| compound | symmetry | case | theory | result | experiment |
|---|---|---|---|---|---|
| Ag2HgSiS4 | I-42m, tetragonal | - | HSEsol | theoretical maximum gap around the Fermi energy 1.554 eV; theoretical HOMO-LUMO gap 1.554 eV | - |
| V2RhPd2 | I4/mmm, tetragonal | - | r²SCAN | enthalpy of formation -0.34 eV per atom | - |
| Ba6IrPt(11-20) slab | R-3, rhombohedral | 11.4 Å thick layer | r²SCAN | mean nearest-neighbor separation 2.983 Å; z_max − z_min of the slab's atomic positions 10.36 Å; minimum distance between any two atoms 2.771 Å | - |
| ZrNbCAs | P-3m1 | - | r²SCAN | cell volume per atom 15.3 Å³ per atom | - |
| Mn4CoTe6 | R-3, rhombohedral | - | HSE06 | theoretical band-gap energy 0.00 eV | - |
| Sc3Ru2NiSn3 | - | (10-10) surface slab, thickness: approx. 13 Å, indexing: ordered cell, substitution: Ti for outermost Sc | HISS+SOC | WF 4.48 eV | - |
| LaAg3Al | I4mm, tetragonal | In incorporated on the Al sublattice, 1 in every 5 substituted | HSE06 | substitution energy 0.11 eV | - |
| Ga4AlAsP4 | Imm2 | - | PBE0 | theoretical band-gap energy 2.76 eV | - |
| delafossite YCuO2 | R-3m, rhombohedral | Sb incorporated on the Cu sublattice, 1 in every 7 substituted | HSE06 | theoretical maximum gap around the Fermi energy 1.277 eV; theoretical HOMO-LUMO gap 1.212 eV; total spin magnetic moment of the cell 2 Bohr magnetons | undoped YCuO2 (phase not stated): optical gap 3.5 eV |
| YNbSi(100) slab | P4/nmm, tetragonal | 7.9 Å thick layer | LDA | DOS near EF (about ±0.2 eV) 0.981 states/eV per atom | - |
| KFeMo2O8(10-10) slab | P-3m1, trigonal | 4.9 Å thick layer | r2SCAN+rVV10 | maximum atom-resolved spin moment 2.853 Bohr magnetons | - |
| Mg2Pt3Al | Cmmm, orthorhombic | - | v2-sregTM | theoretical band-gap energy 0.00 eV | - |
| Ag2RuBr6 | - | two-dimensional structure | PBEsol | WF 5.92 eV | - |
| CaNi5Al7 | C2, monoclinic | Ga incorporated on the Al sublattice (next to 6 Al and 4 Ni), 1 in every 14 substituted | optPBE-vdW | DOS near EF (about ±0.4 eV) 0.479 states/eV per atom | - |
| TaNiP(010) slab | Pnma, orthorhombic | 5.3 Å thick layer | TM | DOS near EF (about ±0.2 eV) 0.853 states/eV per atom | - |
| Cs2SrSe2O8 | R-3m, rhombohedral | - | PBEsol | cell volume per atom 17.6 Å³ per atom | - |